Computed values

- ordered Ta0.5Nb2.5Sb (space group #115), (001) surface, outermost layer half a plane of Nb, subsurface Nb2Sb: r2SCAN meta-GGA work function φ 3.70 eV
- Sc0.75Gd1.25O3 (space group #206), substitutionally disordered alloy: HSE06 hybrid DFT calculated electronic band gap 5.38 eV
- Mg4ZnSe5 (space group R3m), Zn vacancy: r2SCAN+rVV10 with HSE06 band edges (remark: further charges may be stable) no. of unpaired e⁻ (charge +2) 0.00, no. of unpaired e⁻ (charge -1) 1, no. of unpaired e⁻ (charge -2) 0.00
- Au2O4Sr (space group #88), strontium monovacancy (VSr), chemical potentials set by the host's decomposition products: r2SCAN with HSE06 band edges (remark: further charges may be stable) defect formation energy E^f for a mid-gap Fermi level 4.57 eV
- Br4Li2Mg (space group #65), bromine monovacancy (VBr), 4g (0.26, 0, 0): r2SCAN with HSE06 band edges zero-phonon line for hole capture in charge state 0 4.48 eV, relaxation energy for hole capture in charge state 0 1.53 eV, average phonon energy for hole capture in charge state 0 28 meV, lower limit on the Huang–Rhys factor for hole capture by a center of charge 0 54.9, classical activation barrier to radiationless hole capture at a centre of charge 0 1.43 eV, PL peak position for radiative hole capture by the 0 charge state 2.95 eV
- ZnFeF4 (space group Cmmm), (100) surface, ending in F over ZnFeF2: r2SCAN+U magnetization integrated within the sphere around each topmost Fe atom 3.44 μB
- C9H7NaO7 (space group #2), (101) surface, outermost layer O, subsurface H: r2SCAN+rVV10 Δz of surface O (positive away from the slab center) -0.17 Å
- MgHgS2 (space group P3m1), Li on Mg's site, in the growth that favours it most: r2SCAN with HSE06 band edges ΔE_f(q = +3) with the Fermi energy at the VBM -0.13 eV, ΔE_f(q = +1) with the Fermi energy at the VBM 0.62 eV, ΔE_f(q = -1) with the Fermi energy at the VBM 1.11 eV